Calculated properties

3R-CuGaO2 (temperature: 300, mass of: Ga, mass: 52.0) was studied in Boltzmann equation in r²SCAN+U, with Ga's mass set to 52, where its interband tunnelling share of the lattice thermal conductivity at 300 K (Boltzmann equation, r²SCAN+U, modified mass for one element) equals 1.00 %, its four-phonon scattering fraction for heat-carrying phonons at 300 K (BTE, r2SCAN+U, one element's mass changed) equals 14.0 %, its Λ50 at 300 K (phonon BTE, r2SCAN+U, mass of one element changed) equals 89.0 nm, its r²SCAN+U phonon BTE thermal conductivity in the a direction at 300 K with a modified mass for one atomic species equals 25.39 W m⁻¹ K⁻¹, its b-axis κL at 300 K (r2SCAN+U, phonon BTE, one element's mass altered) equals 25.39 W m⁻¹ K⁻¹ and its κph ∥ c (300 K, phonon BTE, r2SCAN+U, mass of one atomic species changed) equals 45.52 W m⁻¹ K⁻¹.
Mg11V6O26 (space group P-1, no. 2) was studied in r²SCAN+U, where its heat of formation equals -2.77 eV atom⁻¹.
Within r2SCAN meta-GGA, Tb7Cu3Te12 (space group P1) is found to have a volume per atom of 31.3 Å³ per atom.
Mg3TeO6 (space group R-3, no. 148) was studied in G₀W₀@r²SCAN, where its calculated Eg,dir − Eg (G0W0, no excitonic effects) equals 0.25 eV.
Within r2SCAN meta-GGA, Ba3Ru2O9 (space group R-3c) is found to have a maximum local moment m_max of 0.94 μB, a magnetization of 0.23 T and an energy gain of the FM state over the most stable alternative spin configuration of 9 meV per magnetic atom.
PdAuPb4 (space group P4/nbm, no. 125) was studied in r2SCAN meta-GGA, where its magnetic moment per atom equals 0.00 μB/atom.
Within DD-RSH-CAM with spin-orbit coupling, Na3AlAs2 (space group Ibam, no. 72) is found to have a calculated band gap of 2.05 eV.
Within r2SCAN meta-GGA, Mg2Pd5Sb (space group Pbam) is found to have a calculated band gap of 0.00 eV.
Within HSE06 hybrid DFT, Dy2O2Te (space group I4/mmm, no. 139) is found to have a heat of formation of -3.15 eV atom⁻¹.
Within r²SCAN+rVV10, SrYAgS3 (space group C2/m, no. 12) is found to have a volume per atom of 23.0 Å³ per atom.
CuMg2V2O8 (space group P21/c, no. 14) (element: Cu) was studied in PBEsol+U+V (U and V by linear response), where its largest atomic magnetic moment from PBEsol+U+V equals 0.73 μB.
Within r2SCAN meta-GGA, NaNbO3 (space group Pnma, no. 62) is found to have a bulk modulus B0 of 129 GPa. In experiments on NaNbO3 (Pbcm), the bulk modulus is 157.5 GPa (298 K).
MgCdPo2 (space group R3m) was studied in r²SCAN+rVV10, where its calculated band gap equals 0.64 eV.
Within the bands' velocities (r²SCAN, with PBEsol's spin-orbit correction), TiTa2AlC2 (space group P63/mmc) is found to have a bare plasma frequency from the r2SCAN functional, after any correction for spin-orbit effects of 3.74 eV.
Within r2SCAN meta-GGA, a Fe4Zn(11-20) slab (space group R-3m, no. 166) is found to have a surface energy σ of 2.13 J/m².
MgCd2Se3 (space group Imm2, no. 44) was studied in DD-r²SCANH with spin-orbit coupling, where its DD-r²SCANH Eg(min. direct) − Eg(fundamental) equals 0.00 eV.
Zr2Al4C5 (space group R-3m) was studied in r2SCAN meta-GGA, where its √⟨v_F²⟩ equals 3.71 10⁵ m/s, its ωp,a equals 2.74 eV, its plasma frequency for light polarized along b equals 2.74 eV and its ħω_p,c equals 1.07 eV.
BaPbTeO6 (space group P312, no. 149) was studied in r²SCAN, harmonic, where its min. optical phonon freq. at Γ (DFT-r2SCAN, neg. if imag.) equals 90 cm-1, its highest zone-centre mode frequency from r²SCAN, neglecting LO–TO splitting equals 670 cm-1, its softest cell-doubling zone-boundary phonon in r2SCAN (imaginary frequencies given as negative) equals 30 cm-1, its largest imaginary phonon frequency (r2SCAN, given as negative, 0 if none) equals 0 cm-1, its highest lattice vibrational frequency from the r2SCAN meta-GGA equals 674 cm-1 and its average phonon frequency (r2SCAN) equals 336 cm-1.
The (001) surface of YRhGe2 (space group Immm) was studied in r2SCAN meta-GGA, where its work function Φ equals 2.79 eV.
Within r²SCAN+rVV10, shandite-type Ni3Tl2S2 is found to have an ωp,a of 3.08 eV, a plasma frequency for light polarized along b of 3.08 eV, a ħω_p,c of 2.37 eV and a maximum plasma frequency over all directions of 3.08 eV.
an ordered AgInTe0.5S1.5(110) slab (space group C2, no. 5) was studied in r2SCAN meta-GGA, where its surface energy σ equals 0.36 J/m².
Cs2PSe5 (space group P-1, no. 2) was studied in r²SCAN+rVV10, where its density ρ equals 4.15 g/cm³, its decomposition energy ΔEd (compound minus competing phases) equals 1 meV per atom and its cohesive energy (E_coh) equals 3.11 eV atom⁻¹.
Within Boltzmann equation in r²SCAN, CdInPS (space group R3m) is found to have an off-diagonal share of the lattice thermal conductivity at 300 K from r2SCAN Boltzmann transport of 0.37 %, a ratio of κL in the most conductive direction to that in the least conductive at 300 K (Boltzmann transport, r²SCAN) of 1.08, a κ_lat along the lowest-conductivity axis (T = 300 K, BTE, r²SCAN) of 17.53 W m⁻¹ K⁻¹, a mean phonon Γ/ω at 300 K (r2SCAN BTE) of 0.62 % and an avg. lattice thermal conductivity (LTC) at 300 K with the r2SCAN meta-GGA of 18.42 W m⁻¹ K⁻¹.
Within Meep, on r²SCAN, TiPt2 (space group Immm, no. 71) is found to have an extinction ratio of the wire-grid polariser at a wavelength of 193 nm of 15.4 dB and a transmittance of the wire-grid polariser at a wavelength of 193 nm of 29 %.
Y2S3 (space group R-3c) was studied in r2SCAN meta-GGA, where its magnetic moment per atom equals 0.00 μB/atom.
NaCu6ScO8 (space group Pm-3, no. 200) was studied in r²SCAN+U, where its density ρ equals 5.82 g/cm³ and its decomposition energy ΔEd (compound minus competing phases) equals 52 meV per atom.
Within r²SCAN+rVV10, a BaCuSn2(150) slab (space group Cmcm, no. 63) is found to have a surface energy σ of 0.79 J/m².
Within r2SCAN meta-GGA, a FeCo3Al2(11-20) slab (space group P-3m1, no. 164) is found to have a surface energy σ of 2.43 J/m².
Within r2SCAN meta-GGA, Sc4Pd3Cu (space group P4/mmm, no. 123) is found to have a volume per atom of 17.6 Å³ per atom.
Ba4ZrNb9O18 (space group I4/mmm, no. 139) was studied in Meep, on r²SCAN, where its extinction ratio of the wire-grid polariser at a wavelength of 365 nm equals 12.6 dB and its transmittance of the wire-grid polariser at a wavelength of 365 nm equals 66 %.
Within r²SCAN, from the optical spectrum, Ba2PdGa (space group R3m, no. 160) is found to have a plasma frequency ωp of the free electrons of 3.07 eV.
Within Boltzmann equation in r²SCAN, with Si's mass set to 72.6, Ga2SiO5 (space group P-1, no. 2) (temperature: 300, grain: 20, mass of: Si, mass: 72.6) is found to have a directionally averaged κL at 300 K from the r2SCAN phonon BTE with one element's mass altered of 8.39 W m⁻¹ K⁻¹, a maximum directional κL at 300 K from the r2SCAN phonon Boltzmann transport equation with one element's mass modified of 9.73 W m⁻¹ K⁻¹, a smallest principal component of the lattice thermal conductivity tensor at 300 K from the Boltzmann transport equation with r²SCAN and a modified mass for one element of 7.10 W m⁻¹ K⁻¹, a ratio of κph along the most conductive direction to that along the least conductive at 300 K with one element assigned a different mass (Boltzmann transport, r²SCAN meta-GGA) of 1.37, an isotopically pure average lattice thermal conductivity at 300 K (r2SCAN, BTE, one element's mass changed) of 8.43 W m⁻¹ K⁻¹ and a mean relative phonon linewidth at 300 K (BTE, r2SCAN, one element's mass changed) of 1.71 %.